First-principles data

LaRhGe2 [Cmcm] was studied in r2SCAN, where its enthalpy of formation equals -0.93 eV/atom.
CsSb2Se4 [P-1, #2] was studied in an optimally tuned hybrid (PBE-based), where its tuned amount of Fock exchange in the short range equals 29.3 % and its quadratic spread of the Wannier function used to tune the functional equals 2.72 Å².
UIrGa [P-62m, #189] was studied in the free ion's multiplets, where its μ_eff (free f ion, 300 K) equals 3.7 μB.
AlSb:Ge ([Ge] = 10^20.7 cm⁻³, growth temperature 900 °C, anion share 0) was studied in HSE (33% exact exchange) defect energies in mass action, where its base-10 logarithm of the hole concentration per cm³ equals 20.28 and its supersaturation (μ − μ_sat) equals 0.238 eV.
Within r2SCAN, K2TaSbO6 [Fm-3m] is found to have a mean atomic volume of 12.6 A^3/atom.
Within golden-rule ionisation rates on PBE orbitals with energies matched to HSE06, an InP film of thickness 1.4 µm and doping density 2 × 10^16 cm^-3 is found to have an electron threshold energy for impact ionization of 3.56 eV.
Within r2SCAN, the (010) face of Sr2Rh5B4 [Fmmm, #69] is found to have a surface energy γ of 1.60 J m-2.
Th5N6H2 [R-3m, #166] was studied in r²SCAN+rVV10, where its mean atomic volume equals 16.0 A^3/atom.
the H3C-Si-Si-NH2 dimer structure (ε = +2%) was studied in r²SCAN ΔSCF with a full core hole, where its Si 2p binding energy shift of the left atom equals 0.22 eV and its 2p core-level shift (CLS) of the right-hand silicon atom equals 0.55 eV.
Within r2SCAN, ThCl4 [I4_1/a, #88] is found to have an enthalpy of formation of -2.52 eV/atom. Measurements on it find a formation enthalpy of -1186.8 kJ/mol (tetragonal, 298 K).
Within r2SCAN, Li2(OH)I [Pnma] is found to have an ε_∞ (r2SCAN) of 2.68.
Within LDA, WIr2 [P2_1/m, #11] is found to have an enthalpy of formation of -0.36 eV/atom.